First-principles data

Task: estimate the ωB97M-V//ωB97X-D3(BJ) result for the gas-phase DI channel e⁻ + InHF → 2e⁻ + InF⁺ + H (remark: not checked against measurements).
Answer: thermochemical onset at 0 K 10.72 eV

Task: estimate the B2GP-PLYP-D3(BJ)//ωB97X-D3(BJ) result for the gas-phase ion-pair formation e⁻ + Si(OH)(OEt) → Si(OEt)⁺ + OH⁻ + e⁻ (remark: not checked against measurements).
Answer: thermochemical onset at 0 K 9.56 eV

Task: estimate the ωB97M-V//ωB97X-D3(BJ) result for the gas-phase DI channel e⁻ + ZrOBr<sub>2</sub> → 2e⁻ + ZrOBr⁺ + Br (remark: not checked against measurements).
Answer: thermochemical onset at 0 K 11.50 eV

Task: estimate the ωB97M-V//ωB97X-D3(BJ) result for the gas-phase dissociative electron attachment e⁻ + ZnCpCl → ZnCp⁻ + Cl (remark: not checked against measurements).
Answer: thermochemical onset at 0 K 2.58 eV